Simulation summary

## 2H-aluminum nitride, (10-10) surface plane, 13.5 Å film
MEAM (force field) results
specific surface energy: 1.6 J/m^2